compound  space group  case  functional  remark  phonon frequency (below which 50% of the heat is carried) [THz]  phonon mean free path (below which 50% of the heat is carried) [nm]
cubic zinc telluride  -  point defect Hᵢ, defect charge -1, conc. 1E20 cm-3, temp. 300 K, relaxation-time approx., w/o free-carrier scattering  HSE06 (partly with r2SCAN force constants) + T-matrix and Boltzmann transport  the same calculation in r2SCAN missed its lab check on dopants that give free carriers; the defect's scattering is probably a little low; rough, as an atom is too loosely held to be harmonic  1.1  54
zinc-blende indium(III) arsenide  F4̄3m  point defect Sn_As, within the relaxation time approximation at 300 K, 1 × 10^20 defects per cm^3, each with charge +1 and 2 unpaired electrons, no scattering by free carriers  r2SCAN + T-matrix and Boltzmann transport  this method missed its lab check on dopants that give free carriers; the defect's scattering is probably a little low; leaves out scattering by the defect's spin or reorientation; rough, as its electronic state depends on the k-points; the host's gap nearly or wholly closes in this functional; sensitive to a small gap between the defect's levels  0.82  380
alpha-beryllia  -  point defect P_Be, defect charge +1, conc. 1E20 cm-3, temp. 300 K, relaxation-time approx., w/o free-carrier scattering  PBEsol (partly with r2SCAN force constants) + T-matrix and Boltzmann transport  the same calculation in r2SCAN missed its lab check on dopants that give free carriers; the defect's scattering is probably a little low; from a small supercell, whose images affect the defect strongly; rough, as an atom is too loosely held to be harmonic  10  30
alpha-Al2O3  R-3c  interstitial N, charge +3, no free-carrier scattering, 1e20 defects/cm³, 300 K, relaxation-time approximation  r2SCAN + T-matrix and Boltzmann transport  this method missed its lab check on dopants that give free carriers; the defect's scattering is probably a little low  3.8  71
monoclinic hafnium dioxide  -  point defect As_O, O_3c site, defect charge +5, As relaxed to an interstitial-like position next to the vacated site, n_def = 1×10²⁰ cm⁻³, T = 300 K, single-mode RTA without scattering by free carriers  r2SCAN + T-matrix and Boltzmann transport  this method missed its lab check on dopants that give free carriers; the defect's scattering is probably a little low; the host's anharmonic force constants fit less well than usual  2.0  25
ZnInGaO₄ (IGZO)  R3m  point defect Ce_Zn, single-mode RTA at T = 300 K, ordered approximant, net defect charge +2 e, 1×10²⁶ defects/m³, e-ph scattering omitted  HSE06 (partly with r2SCAN force constants) + T-matrix and Boltzmann transport  the same calculation in r2SCAN missed its lab check on dopants that give free carriers; the defect's scattering is probably a little low; the real, disordered material conducts heat much less well  1.3  130
beta-Si3N4  P63/m  interstitial Na, charge +1, no free-carrier scattering, 1e20 defects/cm³, 300 K, relaxation-time approximation  r2SCAN + T-matrix and Boltzmann transport  this method missed its lab check on dopants that give free carriers; the defect's scattering is probably a little low; this method makes the pure crystal's conductivity far too high; rough, as an atom is too loosely held to be harmonic  4.5  250
monoclinic zirconium oxide  -  vacant O lattice site, 4-fold coordinated O site, charge state 0, defect density 1e20 cm^-3, BTE-RTA at 300 K  HSE06 (partly with r2SCAN force constants) + T-matrix and Boltzmann transport  the same calculation in r2SCAN missed its lab check; the host's anharmonic force constants fit less well than usual; a lower structure may have been missed; this charge state may not be the stable one  2.9  26
wurtzite aluminium nitride  P6₃mc  point defect Auᵢ, defect charge +1, conc. 1E20 cm-3, temp. 300 K, relaxation-time approx., w/o free-carrier scattering  HSE06 (partly with r2SCAN force constants) + T-matrix and Boltzmann transport  the same calculation in r2SCAN missed its lab check on dopants that give free carriers; the defect's scattering is probably a little low; rough, as an atom is too loosely held to be harmonic  6.0  51
zinc-blende ZnSe  F4̄3m  point defect P_Se, defect charge -1, conc. 1E20 cm-3, temp. 300 K, relaxation-time approx., w/o free-carrier scattering  r2SCAN + T-matrix and Boltzmann transport  this method missed its lab check on dopants that give free carriers; the defect's scattering is probably a little low  1.3  120
hexagonal gallium(III) nitride  -  point defect Feᵢ, within the relaxation time approximation at 300 K, 1 × 10^20 defects per cm^3, each with charge +1 and 3 unpaired electrons, no scattering by free carriers  HSE06 (partly with r2SCAN force constants) + T-matrix and Boltzmann transport  the same calculation in r2SCAN missed its lab check on dopants that give free carriers; the defect's scattering is probably a little low; leaves out scattering by the defect's spin or reorientation  2.0  950
beta-gallia  C2/m  point defect Cr_Ga, Ga octahedral site, q=+1, 2 unpaired spins, no phonon scattering by free carriers, 1E20 cm-3, T=300 K, relaxation-time approx.  PBEsol (partly with r2SCAN force constants) + T-matrix and Boltzmann transport  the same calculation in r2SCAN missed its lab check on dopants that give free carriers; the defect's scattering is probably a little low; leaves out scattering by the defect's spin or reorientation; the change in the bonds probably reaches beyond the atoms calculated; sensitive to a small gap between the defect's levels  2.1  74
c-boron monoarsenide  -  point defect Coᵢ, within the relaxation time approximation at 300 K, 1 × 10^20 defects per cm^3, each with charge +1 and 2 unpaired electrons, no scattering by free carriers  r2SCAN + T-matrix and Boltzmann transport  this method missed its lab check on dopants that give free carriers; leaves out scattering by the defect's spin or reorientation  2.6  440
bixbyite indium sesquioxide  -  point defect Mo_In, In site of C2 symmetry, q = +2, 1 unpaired e⁻, no free-carrier scattering, nd = 1×10²⁰ cm⁻³, T = 300 K, RTA  PBEsol (partly with r2SCAN force constants) + T-matrix and Boltzmann transport  the same calculation in r2SCAN missed its lab check on dopants that give free carriers; the defect's scattering is probably a little low; leaves out scattering by the defect's spin or reorientation; the force constants are rough; sensitive to a small gap between the defect's levels  1.3  130
rutile SnO2  P42/mnm  interstitial Fe, charge +2, 4 unpaired electrons, no free-carrier scattering, 1e20 defects/cm³, 300 K, relaxation-time approximation  HSE06 (partly with r2SCAN force constants) + T-matrix and Boltzmann transport  the same calculation in r2SCAN missed its lab check on dopants that give free carriers; the defect's scattering is probably a little low; leaves out scattering by the defect's spin or reorientation  2.3  100
zinc-blende aluminium phosphide  -  point defect Cr_Al, within the relaxation time approximation at 300 K, 1 × 10^20 defects per cm^3, each with charge +1 and 2 unpaired electrons, no scattering by free carriers  HSE06 (partly with r2SCAN force constants) + T-matrix and Boltzmann transport  the same calculation in r2SCAN missed its lab check on dopants that give free carriers; the defect's scattering is probably a little low; leaves out scattering by the defect's spin or reorientation  2.4  310